glassy InGaZnO₄, O atom (bonded to 1 Ga and 3 Zn; 3.40 Å from the defect) at an O vacancy (charge 0; the missing O was bonded to 3 In and 1 Zn; nearest metals In at 1.5 Å, In at 2.0 Å, In at 2.4 Å, Zn at 2.5 Å and Zn at 3.1 Å) by r2SCAN meta-GGA (remark: such values missed their lab check; a learned potential made the glass) → ¹⁷O quadrupolar coupling constant C_Q -2.07 MHz, quadrupole asymmetry parameter η 0.85
rearranged F-containing amorphous SiO₂ after replacement of 1.4 O/nm² with 2 F each, 1.45 nm² supercell by r²SCAN+rVV10 (remark: one patch of a glass that a learned potential made) → ⟨q_Bader⟩, added F, CN_Si = 1 -0.86 e, mean F-Si bond length for added fluorine bonded to 1 Si 1.571 Å
bare TiN(100) slab, reaction [C2H6N]* + Mo(PhEt)2 → [C2H6N]Mo(PhEt)* + PhEt (Mo(PhEt)2 = bis(ethylbenzene)molybdenum) at a full inhibitor layer of bis(dimethylamino)dimethylsilane (bound by SiMe2(NMe2)2 → SiC4H12N* + C2H6N*; 1.1 per nm²), surface cell area 1.78 nm² by r²SCAN+rVV10 (remark: not checked against measurements; from a constrained structure, not a true saddle; the true top may be higher) → activation barrier relative to the adsorbed state 2.17 eV
amorphous In-Ga-Zn oxide (In:Ga:Zn = 2:1:2), O atom (bonded to 1 In, 1 Ga and 2 Zn; 3.93 Å from the defect) at an O vacancy holding one H (charge -1; as H on metal; the missing O was bonded to 3 In and 1 Ga; nearest metals Ga at 1.6 Å, In at 2.2 Å, In at 2.4 Å, In at 2.5 Å and Ga at 3.4 Å) by LAK on r²SCAN geometries (remark: such values missed their lab check; a learned potential made the glass; it may ionize in a larger cell; metals trap two of the electrons, and in HSE06 such forms are almost never as stable as charge +1; includes a lasting rearrangement of the glass) → ¹⁷O quadrupolar coupling constant C_Q 2.32 MHz
AlRu in Pm-3m, unsupported (100) film with a thickness of 1.04 nm, made, thickness 7 atomic layers, two Al-terminated surfaces, plus an ordered top-side Cl adlayer, areal density 5.6 at./nm² by r2SCAN meta-GGA → adsorption height of Cl relative to the highest film atom 2.00 Å, shortest Cl(ads)–Al interatomic distance 2.43 Å
conversion of cyclo[C(CH₂CH₃)(SiI₂)CHCHCHCH]* to cyclo[C(CH₂CH₃)(SiI)CHCHCHCH]* + I* over IrSi(011) (Si-terminated, axes chosen so that b < a < c) by rev-vdW-DF2 (remark: this method missed its lab check) → reaction barrier measured from the adsorbed reactant 0.14 eV
isolated neutral Rb–Sn diatomic system, lowest electronic state found, relative to the separated-atom limit by scalar-relativistic r²SCAN (remark: not checked against measurements) → E_int at R = 0.7 Å 938.1 eV, E_int at R = 0.8 Å 570.3 eV, E_int at R = 0.9 Å 352.8 eV, E_int at R = 1 Å 226.6 eV, E_int at R = 1.1 Å 150.8 eV, E_int at R = 1.2 Å 103.0 eV
(001)-stacked superlattice of SrO and BaO, both in the sodium chloride structure, 1 and 1 cation planes in turn, stress-free, space group P4/mmm, pseudocubic axes a ≤ b, single domain at 0 K and fixed strain by r²SCAN+rVV10 with PBEsol's Born charges and ε∞ (remark: not checked against measurements; a very soft mode makes the permittivity uncertain normal to the layers; functionals disagree over twofold along one direction; functionals disagree on whether it's polar; its symmetry isn't settled) → lower bound on the mean static permittivity 140, lower bound on the static permittivity normal to the layers 320, static dielectric constant along a 52.8, static relative permittivity along the b axis 52.8, lower bound on the static permittivity along c 320
the gas-phase reaction Si(CH3)3(OCH3) + cyclo[NHSiH2NHSiH2] → Si(CH3)3(NHSiH2NHSiH2OCH3), second reactant: a molecular model of a silazane ring of two Si; surface modeled: silicon nitride by transition-state theory with Eckart tunneling on ωB97M-V//ωB97X-D3(BJ) (remark: not checked against measurements; a structure keeps a stray imaginary mode) → common logarithm of the high-pressure limiting rate coefficient in cm³ molecule⁻¹ s⁻¹ at 100 °C -24.1, common logarithm of the high-pressure limiting rate coefficient in cm³ molecule⁻¹ s⁻¹ at 200 °C -22.6, common logarithm of the high-pressure limiting rate coefficient in cm³ molecule⁻¹ s⁻¹ at 300 °C -21.6, common logarithm of the high-pressure limiting rate coefficient in cm³ molecule⁻¹ s⁻¹ at 400 °C -20.9
CGe₃Y₅ in P6₃/mcm, r2SCAN-optimized geometry by LAK + Boltzmann transport with a constant mean free path (remark: not checked against measurements) → Δρ⊥/ρ0 (orbital, averaged over three axes, Bλ = 100 T·nm) 2.8 %, Δρ⊥/ρ0 (orbital, averaged over three axes, Bλ = 1000 T·nm) 70 %, orbital Δρ/ρ (B ∥ I, three-axis average, Bℓ = 100 T nm) 1.5 %, orbital Δρ/ρ (B ∥ I, three-axis average, Bℓ = 1000 T nm) 26 %
breakdown of IrCl(CO)₂ already adsorbed on Al/Ir-terminated IrAl(110) into IrCl(CO)* and CO* by harmonic transition-state theory on optB88-vdW//rev-vdW-DF2 (remark: the same calculation in rev-vdW-DF2 missed its lab check on barriers; the barrier may be too low, as DFT didn't follow the whole path) → log10 of the forward rate constant in s⁻¹ at 200 °C 11.3, log10 of the forward rate constant in s⁻¹ at 300 °C 11.5, log10 of the forward rate constant in s⁻¹ at 400 °C 11.7, log10 of the backward rate constant in site⁻¹ s⁻¹ at 300 °C and unit coverages 4.9
amorphous Al2O3 with 7.2 OH per nm², reaction O-[C4H12NSi]* + MoF6 → O-MoF5* + [C4H12NSi]F at a full inhibitor layer of bis(dimethylamino)dimethylsilane (bound by SiMe2(NMe2)2 + H* → SiC4H12N* + C2H7N; 1.8 per nm²), 1.11 nm² cell, gas at 10 Pa by transition-state theory on rev-vdW-DF2//r²SCAN+rVV10 (remark: not checked against measurements; an unconfirmed saddle; one patch of a glass that a learned potential made; the slab has a lower form; with estimated vibrations) → lg(r_net / s⁻¹) per site, competing pathways excluded, T = 250 °C -3.8, lg(r_net / s⁻¹) per site, competing pathways excluded, T = 400 °C -3.1, lg(r_net / s⁻¹) per site, competing pathways excluded, T = 550 °C -2.6
product complex of the gas-phase ligand exchange Nb((CH3)3CN)(N(CH3)2)3 + AlH3 → NbH((CH3)3CN)(N(CH3)2)2 + AlH2(N(CH3)2), spin-zero state by ωB97X-D3(BJ) → length of the Nb–N bond that is cleaved in the reaction 2.27 Å, Nb-N MBO (bond broken on reaction) 0.47, length of the Al–H bond that is cleaved in the reaction 4.16 Å, Al-H MBO (bond broken on reaction) 0.00, Nb-H internuclear distance for the bond formed in going from reactants to products 1.81 Å, Mayer bond order of the Nb–H bond formed in the reaction 0.92
gaseous AlH(OH)2, name: hydridodihydroxoaluminium by r²SCAN-D4//ωB97X-D3(BJ) (remark: not checked against measurements; the ion is at best metastable) → electron affinity (adiabatic) 0.11 eV, vertical detachment energy of the anion 0.93 eV
gaseous Rh(CO)2(NO), name: dicarbonyl(nitrosyl)rhodium by B2GP-PLYP-D3(BJ)//ωB97X-D3(BJ) (remark: not checked against measurements; spin-contaminated) → vertical IP 9.47 eV, vertical electron affinity 1.25 eV, electron affinity (adiabatic) 1.54 eV, vertical detachment energy of the anion 1.93 eV
amorphous gallium-zinc oxide (1:5 Ga:Zn), O atom (bonded to 4 Zn; 3.48 Å from the defect) at an O vacancy (charge +2; the missing O was bonded to 4 Zn; nearest metals Zn at 2.3 Å, Zn at 2.7 Å, Zn at 2.8 Å, Zn at 3.4 Å and Zn at 3.7 Å) by r2SCAN meta-GGA (remark: such values missed their lab check; a learned potential made the glass) → ¹⁷O quadrupolar coupling constant C_Q 2.10 MHz, quadrupole asymmetry parameter η 0.65